First-principles data

Calculations on fluorine on the boron site (F_B) in AlB2-type HfB2 (P6/mmm) (1/16 substitution) with r²SCAN+SOC yield a substitution energy of 3.25 eV.